HSE06 gives orthorhombic InGeSiAs (space group I2₁2₁2₁, no. 24) a theoretical smallest valence-to-conduction band separation at the same k-point of 0.87 eV.